Simulation summary

r²SCAN run on tetragonal Pt₅W (P4/mmm, No. 123) finished: G_VRH = 83.20 GPa, Hill Young's modulus EH = 226.8 GPa, C11 = 444.6 GPa, C12 = 152.3 GPa, C13 = 228.4 GPa, C33 = 380.2 GPa
MACE-MPA-0 (machine-learned potential) run on tetragonal Zn₄NiZr₅ (P4/mmm, No. 123) finished: G_VRH = 36.83 GPa, Hill Young's modulus EH = 99.27 GPa, C11 = 135.9 GPa, C12 = 96.13 GPa, C13 = 94.99 GPa, C33 = 134.7 GPa
PET-OMAD-S (machine-learned potential) run on monoclinic MgSbTe₂Cl (C2/m, No. 12) finished: G_VRH = 13.73 GPa, Hill Young's modulus EH = 34.14 GPa, Hill-averaged Poisson ratio = 0.243, longitudinal sound speed in the polycrystalline material = 2.894 km s⁻¹, vt (polycrystal) = 1.686 km s⁻¹, elastic Debye temperature θD = 179.2 K
SevenNet-l3i5 (machine-learned potential) run on Mn4GaTl (Cmmm) (remark: doubtful: it relaxed to a cell whose proportions differ from the given one's by over 8%) finished: G_VRH = 39.98 GPa, Hill Young's modulus EH = 107.0 GPa, Hill-averaged Poisson ratio = 0.338, longitudinal sound speed in the polycrystalline material = 4.093 km s⁻¹, vt (polycrystal) = 2.025 km s⁻¹, elastic Debye temperature θD = 280.6 K
PET-OMat-S (machine-learned potential) run on tetragonal In₄AgCuNi₆ (I4/mmm, No. 139) finished: G_VRH = 23.19 GPa, Hill Young's modulus EH = 65.55 GPa, C11 = 204.8 GPa, C12 = 57.49 GPa, C13 = 109.2 GPa, C33 = 174.6 GPa
MACE-MPA-0 (machine-learned potential) run on hexagonal Ga₂GeN (P6₃/mmc, No. 194) finished: G_VRH = 12.26 GPa, Hill Young's modulus EH = 34.65 GPa, C11 = 104.8 GPa, C12 = 64.54 GPa, C13 = 50.41 GPa, C33 = 73.68 GPa
MACE-MPA-0 (machine-learned potential) run on monoclinic In₃Pd₃Ni₄ (P2/m, No. 10) finished: G_VRH = 35.07 GPa, Hill Young's modulus EH = 94.82 GPa, Hill-averaged Poisson ratio = 0.352, longitudinal sound speed in the polycrystalline material = 4.116 km s⁻¹, vt (polycrystal) = 1.967 km s⁻¹, elastic Debye temperature θD = 258.9 K
PET-OMAD-S (machine-learned potential) run on ZrNb2AlC2 (P63/mmc) finished: G_VRH = 113.2 GPa, Hill Young's modulus EH = 278.0 GPa, C11 = 305.5 GPa, C12 = 90.02 GPa, C13 = 112.3 GPa, C33 = 289.9 GPa
GGA-PBEsol run on Sc4P3Bi (Pm-3m) finished: G_VRH = 56.05 GPa, Hill Young's modulus EH = 139.6 GPa, C11 = 213.9 GPa, C12 = 29.86 GPa, C44 = 39.75 GPa, Hill-averaged Poisson ratio = 0.245
PET-OMat-S (machine-learned potential) run on rhombohedral FeKF₆ (R3̄, No. 148) finished: G_VRH = 6.65 GPa, Hill Young's modulus EH = 17.77 GPa, C11 = 28.62 GPa, C12 = 15.24 GPa, C13 = 10.15 GPa, C33 = 34.65 GPa
MACE-MPA-0 (machine-learned potential) run on monoclinic Sn₂MgSe₃ (C2/c, No. 15) finished: G_VRH = 20.21 GPa, Hill Young's modulus EH = 52.97 GPa, highest Gamma-point phonon wavenumber of the calculated cell = 187.3 1/cm, energy relative to the ordered Immm structure = 2.949 meV/atom, Hill-averaged Poisson ratio = 0.311, longitudinal sound speed in the polycrystalline material = 3.707 km s⁻¹
r²SCAN run on trigonal MgAs₂O₆ (P3̄1m, No. 162) finished: G_VRH = 92.93 GPa, Hill Young's modulus EH = 232.5 GPa, C11 = 390.6 GPa, C12 = 147.0 GPa, C13 = 58.50 GPa
PET-MAD-S 1.6 (machine-learned potential) run on monoclinic Na₂N₂F (C2/m, No. 12) finished: G_VRH = 26.35 GPa, Hill Young's modulus EH = 65.33 GPa, Hill-averaged Poisson ratio = 0.240, longitudinal sound speed in the polycrystalline material = 5.573 km s⁻¹, vt (polycrystal) = 3.261 km s⁻¹, elastic Debye temperature θD = 464.3 K
MACE-MPA-0 (machine-learned potential) run on hexagonal InPdPtPr (P6₃mc, No. 186) finished: G_VRH = 35.07 GPa, Hill Young's modulus EH = 93.18 GPa, C11 = 151.5 GPa, C12 = 79.87 GPa, C13 = 59.32 GPa, C33 = 124.5 GPa
rVV10 run on monoclinic InSb₃STe₅ (Cm, No. 8) finished: G_VRH = 14.86 GPa, Hill Young's modulus EH = 38.45 GPa, Hill-averaged Poisson ratio = 0.294
PET-OMat-S (machine-learned potential) run on Ag2CdSiS3Te (Pm) finished: G_VRH = 14.56 GPa, Hill Young's modulus EH = 39.44 GPa, highest Gamma-point phonon wavenumber of the calculated cell = 513.5 1/cm, energy relative to the ordered Cm structure = 3.775 meV/atom, Hill-averaged Poisson ratio = 0.354, longitudinal sound speed in the polycrystalline material = 3.663 km s⁻¹
PET-OMat-S (machine-learned potential) run on orthorhombic InNb₃C (Cmcm, No. 63) finished: G_VRH = 44.61 GPa, Hill Young's modulus EH = 122.0 GPa, Hill-averaged Poisson ratio = 0.368, longitudinal sound speed in the polycrystalline material = 5.113 km s⁻¹, vt (polycrystal) = 2.339 km s⁻¹, elastic Debye temperature θD = 308.2 K
GGA-PBEsol run on tetragonal NiPd₂CoFe₄ (I4/mmm, No. 139) finished: G_VRH = 89.57 GPa, Hill Young's modulus EH = 234.8 GPa, C11 = 363.8 GPa, C12 = 79.60 GPa, C13 = 169.5 GPa, C33 = 294.9 GPa
r²SCAN run on LaKF4 (P4/mmm) finished: G_VRH = 29.76 GPa, Hill Young's modulus EH = 76.56 GPa, C11 = 132.8 GPa, C12 = 47.62 GPa, C13 = 32.09 GPa
PET-MAD-S 1.6 (machine-learned potential) run on orthorhombic La₂AsTe (Cmme, No. 67) finished: G_VRH = 30.99 GPa, Hill Young's modulus EH = 78.67 GPa, Hill-averaged Poisson ratio = 0.269, longitudinal sound speed in the polycrystalline material = 3.960 km s⁻¹, vt (polycrystal) = 2.226 km s⁻¹, elastic Debye temperature θD = 232.6 K
EAM (force field) run on tetragonal Ni₅Pt₂Co (I4/mmm, No. 139) finished: G_VRH = 59.55 GPa, Hill Young's modulus EH = 161.2 GPa, C11 = 246.8 GPa, C12 = 157.8 GPa, C13 = 164.0 GPa, C33 = 196.9 GPa
SevenNet-0 (machine-learned potential) run on trigonal Ru₇Ir₅ (P3m1, No. 156) finished: G_VRH = 52.88 GPa, Hill Young's modulus EH = 150.0 GPa, C11 = 370.3 GPa, C12 = 282.5 GPa, C13 = 260.4 GPa, C33 = 413.1 GPa
PET-OMat-S (machine-learned potential) run on hexagonal Mn₂C (P6₃/mmc, No. 194) finished: G_VRH = 206.1 GPa, Hill Young's modulus EH = 492.4 GPa, C11 = 553.9 GPa, C12 = 147.1 GPa, C13 = 102.9 GPa, C33 = 605.4 GPa
MACE-MPA-0 (machine-learned potential) run on orthorhombic PdNiZr₂ (Pmc2₁, No. 26) finished: G_VRH = 33.16 GPa, Hill Young's modulus EH = 91.15 GPa, Hill-averaged Poisson ratio = 0.374, longitudinal sound speed in the polycrystalline material = 4.546 km s⁻¹, vt (polycrystal) = 2.037 km s⁻¹, elastic Debye temperature θD = 260.8 K